r2SCAN+D3(BJ) predicts that trigonal ordered In0.25Ga0.75Se0.875S0.125 [P3m1, No. 156] ((0001) in-plane biaxial strain of +1%, no out-of-plane cell relaxation) (remark: without LO-TO splitting) has a highest optical phonon frequency at Γ of 312 cm⁻¹.

MACE-MPA-0 (machine-learned potential) gives orthorhombic W2CuPt [Pmmm, No. 47] a cell volume per atom of 14.8 Å³ per atom.

SOGGA gives tetragonal Y3Rh2Ag [P4/mmm, No. 123] a cell volume per atom of 20.4 Å³ per atom.

DFT-HSE06 predicts that MnGaAl2 [I4/mmm] (remark: doubtful) has an E_form of -0.08 eV per atom.

DFT-PBEsol gives orthorhombic TiNbRu2 [Cmcm, No. 63] (remark: doubtful: the average over energy may be far from the value at the Fermi level itself, and can even change the other way) a density of states within about 0.2 eV of the Fermi energy of 1.018 states/eV per atom.

DFT-r2SCAN predicts that C40 VSi2 [P6222] (-1.2% uniaxial strain along [11-20]) has a density of states within about 0.2 eV of the Fermi energy of 0.552 states/eV per atom, an elastic strain energy of 2.258 meV/atom and a σ (uniaxial, tension positive) of -4.804 GPa.

DFT-r2SCAN predicts that rhombohedral CuInAl3GaO8 [R3m, No. 160] has a min. optical phonon freq. at Γ (imag. as negative) of 84.65 cm⁻¹.

SevenNet-0 (machine-learned potential) gives tetragonal TiAlC2 [P4/mmm, No. 123] a cell volume per atom of 10.0 Å³ per atom.

SevenNet-0 (machine-learned potential) predicts that KScHf2O6 [Imm2] has a min. optical phonon freq. at Γ (imag. as negative) of -66.68 cm⁻¹.

HISS+SOC gives monoclinic ordered La2Ga2Se0.5S0.5 [C2/m, No. 12] a cell volume per atom of 25.1 Å³ per atom.

DFT (LDA) gives rhombohedral ZrTe2 [R-3m, No. 166] (at 1.5 gigapascals) (remark: without LO-TO splitting) a highest optical phonon frequency at Γ of 225 cm⁻¹.

DFT-PBEsol predicts that tetragonal VMo7 [P4/mmm, No. 123] has a second-order elastic constant C33 of 478.3 GPa, a second-order elastic constant C44 of 101.4 GPa, a Poisson's ratio (Hill) of 0.304, a polycrystalline longitudinal sound velocity of 6.592 km s⁻¹, a transverse elastic wave velocity in the polycrystal of 3.496 km s⁻¹ and an elastic Debye temperature θ_D of 471.4 K.

DFT-PBEsol gives Sr4Ir4AlSnSi2 [I4mm] a polycrystalline longitudinal sound velocity of 3.642 km s⁻¹, a transverse elastic wave velocity in the polycrystal of 2.226 km s⁻¹ and an elastic Debye temperature θ_D of 256.9 K.

DFT-r2SCAN predicts that tetragonal In2AlBN4 [I-4, No. 82] (+2% [110] uniaxial strain) has a c-axis lattice parameter of 8.405 Å, a density ρ of 5.966 g/cm3, an average distance from each atom to its closest neighbor of 1.791 Å, a minimum first-shell coordination distance d_min of In of 2.153 Å, a largest In–ligand distance in the first coordination shell of 2.222 Å and an average transverse strain of -0.621 %.

PBE0+SOC gives In7P2As3Sb2 [R3m] (-0.75% uniaxial strain along [1-100]) a calculated minimum direct band gap of 0.328 eV.

PET-OMat-S (machine-learned potential) gives SrV2O6 [C2/m] a Voigt–Reuss–Hill shear modulus of 23.20 GPa, a VRH Young's modulus of 61.57 GPa, a Poisson's ratio (Hill) of 0.327, a polycrystalline longitudinal sound velocity of 5.436 km s⁻¹, a transverse elastic wave velocity in the polycrystal of 2.755 km s⁻¹ and an elastic Debye temperature θ_D of 355.9 K.